mono-H-terminated Si(100)-(2×1) (one H bonded to each dimer atom), etch step (*Si)2(*SiH)SiF + HF(g) → (*Si)2SiF2 + *SiH2 (HF breaking the Si-Si dimer bond; biaxially strained by -2%), cell area 1.14 nm²; transition-state theory on ωB97M-V//r2SCAN+rVV10 (remark: r2SCAN+rVV10 missed its lab check on barriers); log10 of the rate of crossing the barrier in s⁻¹ (from the gas at 1 Torr, per free site, 25 °C): -17.3; log10 of the rate of crossing the barrier in s⁻¹ (from the gas at 1 Torr, per free site, 250 °C): -8.5; log10 of the rate of crossing the barrier in s⁻¹ (from the gas at 1 Torr, per free site, 600 °C): -3.7; log10 of the rate constant of crossing the barrier in s⁻¹ (from the adsorbed state, 25 °C): -13.2; log10 of the rate constant of crossing the barrier in s⁻¹ (from the adsorbed state, 250 °C): -2.2; log10 of the rate constant of crossing the barrier in s⁻¹ (from the adsorbed state, 600 °C): 3.7
fluorinated (0001)-oriented alpha-phase Al2O3, fluorine areal density 10.2×10¹⁴ cm⁻², ligand transfer F* + SiHCl(CH3)2 → Cl* + SiHF(CH3)2, which hands Cl to a top Al atom (originally bonded to 2 O and 2 F), cell area 1.37 nm²; transition-state theory on RPBE//r2SCAN+rVV10 (remark: r2SCAN+rVV10 missed its lab check on barriers; the starting site has a lower form); log10 of the rate of crossing the barrier in s⁻¹ (from the gas at 1 Torr, per free site, 150 °C): -8.0; log10 of the rate of crossing the barrier in s⁻¹ (from the gas at 1 Torr, per free site, 250 °C): -6.4; log10 of the rate of crossing the barrier in s⁻¹ (from the gas at 1 Torr, per free site, 350 °C): -5.2
clean Si(001)-(2×1) surface, reaction NH3(g) → NH2* + H* (dissociative adsorption) at the two atoms of one dimer (bare Ge and bare Ge), surface supercell of 2.36 nm²; transition-state theory on r2SCAN+rVV10 (remark: this method missed its lab check on barriers); log10 of the rate of crossing the barrier in s⁻¹ (from the gas at 1 Torr, per free site, 600 °C): 2.1; log10 of the rate of crossing the barrier in s⁻¹ (from the gas at 1 Torr, per free site, 800 °C): 2.2; log10 of the rate of crossing the barrier in s⁻¹ (from the gas at 1 Torr, per free site, 1000 °C): 2.3
β-Si3N4(0001) with surface group densities of 6.0 nm⁻² for OH and 6.0 nm⁻² for NH, etch step (*N)2(*NH)Si(OH) + H2O(g) → (*N)2Si(OH)2···*NH2 (H2O adding across the Si-N back bond (to *NH)), in-plane cell area of 1.50 nm²; transition-state theory on HSE06-D3(BJ)//r2SCAN+rVV10 with a ωB97M-V cluster correction (remark: r2SCAN+rVV10 missed its lab check on barriers; the surface is metastable, as it has a lower form); log10 of the rate of crossing the barrier in s⁻¹ (from the gas at 1 Torr, per free site, 25 °C): -24.7; log10 of the rate of crossing the barrier in s⁻¹ (from the gas at 1 Torr, per free site, 250 °C): -13.3; log10 of the rate of crossing the barrier in s⁻¹ (from the gas at 1 Torr, per free site, 600 °C): -7.1; log10 of the rate constant of crossing the barrier in s⁻¹ (from the adsorbed state, 25 °C): -22.5; log10 of the rate constant of crossing the barrier in s⁻¹ (from the adsorbed state, 250 °C): -7.5; log10 of the rate constant of crossing the barrier in s⁻¹ (from the adsorbed state, 600 °C): 0.4
(2×1)-reconstructed Ge(100) surface with each dimer atom capped by a single H, etch step (*Ge)2(*GeH)GeF + HCl(g) → (*Ge)2GeClF + *GeH2 (HCl breaking the Ge-Ge dimer bond), in-plane cell area of 1.28 nm²; transition-state theory on HSE06-D3(BJ)//r2SCAN+rVV10 (remark: r2SCAN+rVV10 missed its lab check on barriers); log10 of the rate of crossing the barrier in s⁻¹ (from the gas at 1 Torr, per free site, 25 °C): -15.6; log10 of the rate of crossing the barrier in s⁻¹ (from the gas at 1 Torr, per free site, 250 °C): -7.4; log10 of the rate of crossing the barrier in s⁻¹ (from the gas at 1 Torr, per free site, 600 °C): -2.9; log10 of the rate constant of crossing the barrier in s⁻¹ (from the adsorbed state, 25 °C): -11.7; log10 of the rate constant of crossing the barrier in s⁻¹ (from the adsorbed state, 250 °C): -1.3; log10 of the rate constant of crossing the barrier in s⁻¹ (from the adsorbed state, 600 °C): 4.3
amorphous-phase HfO2, θ(F) = 6.7 nm⁻², ligand transfer F* + HCl → Cl* + HF, which hands Cl to a top Hf atom (originally bonded to 5 F and 1 O), cell area 1.19 nm²; transition-state theory on ωB97M-V//r2SCAN+rVV10 (remark: r2SCAN+rVV10 missed its lab check on barriers; a lower path may exist; one patch of a glass that a learned potential made; the barrier may be largely the molecule's release from another site; the products lie above the transition state; the surface is metastable, as it has a lower form); log10 of the rate of crossing the barrier in s⁻¹ (from the gas at 1 Torr, per free site, 150 °C): 1.7; log10 of the rate of crossing the barrier in s⁻¹ (from the gas at 1 Torr, per free site, 250 °C): 1.9; log10 of the rate of crossing the barrier in s⁻¹ (from the gas at 1 Torr, per free site, 350 °C): 2.0
2×2-reconstructed GaN(0001) surface with N adatoms and H coverage, reaction Al(CH3)3(g) + H* → Al(CH3)2* + CH4(g) (exchange with a surface group; the molecule's C atom bonds to the surface group's H atom, and the rest of the molecule stays on the surface) at a surface N adatom, surface supercell of 1.05 nm²; transition-state theory on rev-vdW-DF2//r2SCAN+rVV10 (remark: not checked against measurements; a lower path may exist); log10 of the rate of crossing the barrier in s⁻¹ (from the gas at 1 Torr, per free site, 700 °C): 0.1; log10 of the rate of crossing the barrier in s⁻¹ (from the gas at 1 Torr, per free site, 900 °C): 0.3; log10 of the rate of crossing the barrier in s⁻¹ (from the gas at 1 Torr, per free site, 1100 °C): 0.4; log10 of the rate constant of crossing the barrier in s⁻¹ (from the adsorbed state, 700 °C): 8.7; log10 of the rate constant of crossing the barrier in s⁻¹ (from the adsorbed state, 900 °C): 9.4; log10 of the rate constant of crossing the barrier in s⁻¹ (from the adsorbed state, 1100 °C): 9.9
clean Si(001)-(2×1) with a single subsurface C dopant atom just under the site, reaction SiH3CH3(g) → SiH2CH3* + H* (dissociative adsorption) at the two atoms of one dimer (bare Si and bare Si), surface supercell of 2.36 nm²; transition-state theory on RPBE//r2SCAN+rVV10 (remark: r2SCAN+rVV10 missed its lab check on barriers); log10 of the rate of crossing the barrier in s⁻¹ (from the gas at 1 Torr, per free site, 400 °C): -0.8; log10 of the rate of crossing the barrier in s⁻¹ (from the gas at 1 Torr, per free site, 600 °C): -0.1; log10 of the rate of crossing the barrier in s⁻¹ (from the gas at 1 Torr, per free site, 800 °C): 0.3; log10 of the rate of crossing the barrier in s⁻¹ (from the gas at 1 Torr, per free site, 1000 °C): 0.6
clean GaAs (111)B substrate with the (2×2) surface structure, reaction H2(g) → H* + H* (dissociative adsorption) at two atoms of one trimer (bare As and bare As), surface supercell of 1.66 nm²; transition-state theory on rev-vdW-DF2//r2SCAN+rVV10 (remark: r2SCAN+rVV10 missed its lab check on barriers); log10 of the rate of crossing the barrier in s⁻¹ (from the gas at 1 Torr, per free site, 400 °C): -9.9; log10 of the rate of crossing the barrier in s⁻¹ (from the gas at 1 Torr, per free site, 550 °C): -7.2; log10 of the rate of crossing the barrier in s⁻¹ (from the gas at 1 Torr, per free site, 700 °C): -5.4
a-SiO2 with Si-CH3 species at an areal density of 4.1 nm⁻², etch step (*O)3Si(CH3) + HCl(g) → (*O)3SiCl + CH4(g) (HCl replacing CH3), four-coordinate Si site, Si-O = 1.62/1.64/1.67 Å and Si-C = 1.85 Å in the initial state, 1.85 Å bond dissociates, 1.45 nm² periodic cell; transition-state theory on rev-vdW-DF2//r2SCAN+rVV10 (remark: r2SCAN+rVV10 missed its lab check on barriers; may include the release of crowding strain; one patch of a glass that a learned potential made; one site of one small amorphous model); log10 of the rate of crossing the barrier in s⁻¹ (from the gas at 1 Torr, per free site, 25 °C): -24.1; log10 of the rate of crossing the barrier in s⁻¹ (from the gas at 1 Torr, per free site, 250 °C): -12.7; log10 of the rate of crossing the barrier in s⁻¹ (from the gas at 1 Torr, per free site, 600 °C): -6.5; log10 of the rate constant of crossing the barrier in s⁻¹ (from the adsorbed state, 25 °C): -19.5; log10 of the rate constant of crossing the barrier in s⁻¹ (from the adsorbed state, 250 °C): -6.2; log10 of the rate constant of crossing the barrier in s⁻¹ (from the adsorbed state, 600 °C): 0.9
fluorinated (110) facet of rutile-phase TiO2 bearing 5.2 terminally bonded and 5.2 bridge-bonded fluorine atoms per nm², etch step *TiF2 + HF(g) → *TiF2-F + H (on 1 O) (HF splitting its H-F bond), before the step, one Ti at the site has bonded neighbors O at 1.86, 1.90, 1.90, 2.02 Å and F at 1.97, 1.97 Å, simulation cell area 1.15 nm²; transition-state theory on r2SCAN+rVV10 (remark: not checked against measurements; sensitive to the slab's thickness; the surface is metastable, as it has a lower form); log10 of the rate of crossing the barrier in s⁻¹ (from the gas at 1 Torr, per free site, 25 °C): -11.2; log10 of the rate of crossing the barrier in s⁻¹ (from the gas at 1 Torr, per free site, 250 °C): -5.6; log10 of the rate of crossing the barrier in s⁻¹ (from the gas at 1 Torr, per free site, 600 °C): -2.5; log10 of the rate constant of crossing the barrier in s⁻¹ (from the adsorbed state, 25 °C): -6.1; log10 of the rate constant of crossing the barrier in s⁻¹ (from the adsorbed state, 250 °C): 1.3; log10 of the rate constant of crossing the barrier in s⁻¹ (from the adsorbed state, 600 °C): 5.2
m-ZrO2(001) surface hydroxylated with 7.5 bridge-bonded OH per nm², reaction O-Hf(NEtMe)3* + H2O → O-Hf(NEtMe)2(OH)* + HNEtMe (co-reactant's ligand exchange; following O-H* + Hf(NEtMe)4 → O-Hf(NEtMe)3* + HNEtMe; the grafted Hf is bonded to two O and one OH of the surface), surface supercell of 1.07 nm²; transition-state theory on r2SCAN+rVV10 (remark: this method missed its lab check on barriers; a higher saddle may lie on the way; the barrier may be largely the molecule's release from another site); log10 of the rate of crossing the barrier in s⁻¹ (from the gas at 1 Torr, per free site, 200 °C): 3.0; log10 of the rate of crossing the barrier in s⁻¹ (from the gas at 1 Torr, per free site, 300 °C): 2.8; log10 of the rate of crossing the barrier in s⁻¹ (from the gas at 1 Torr, per free site, 400 °C): 2.6; log10 of the rate constant of crossing the barrier in s⁻¹ (from the adsorbed state, 100 °C): 2.2; log10 of the rate constant of crossing the barrier in s⁻¹ (from the adsorbed state, 200 °C): 4.4; log10 of the rate constant of crossing the barrier in s⁻¹ (from the adsorbed state, 300 °C): 5.7